Computed values

| Formula | Symmetry | Case | Theory | Result |
|---|---|---|---|---|
| PdRuF6 | #148 | Cr at the Ru position, 1 of 4 replaced | r²SCAN+rVV10 | DOS within ~0.4 eV of EF 0.263 states/eV per atom; spin polarisation near the Fermi level -31.48 %; net spin magnetisation per cell 1.464 μB; largest on-site spin moment 2.264 μB |
| Rh3NiZn4 | #123 | Au at the Ni position, 1 of 4 replaced | optB86b-vdW | DOS within ~0.4 eV of EF 0.590 states/eV per atom |
| In5GaN4Sb2 | Cm | - | r²SCAN | DOS within ~0.4 eV of EF 0.126 states/eV per atom |
| MgGa2 | #139 | Zn at the Mg position, 1 of 9 replaced | HSE12 | DOS within ~0.4 eV of EF 0.331 states/eV per atom |
| Y12Ni6Sn | #204 | neutral Y vacancy, 38-atom supercell | r²SCAN+rVV10 | DOS within ~0.4 eV of EF 0.804 states/eV per atom |
| SrCa2MgAu4 | #166 | Ag at the Mg position, 1 of 4 replaced | r²SCAN+SOC | DOS within ~0.4 eV of EF 0.454 states/eV per atom |
| Sn3Ge2 | #8 | - | PBEsol | DOS within ~0.4 eV of EF 0.442 states/eV per atom |
| HfNb2C2 | #12 | W at the Nb position, 1 of 14 replaced | HSE06 | DOS within ~0.4 eV of EF 0.231 states/eV per atom |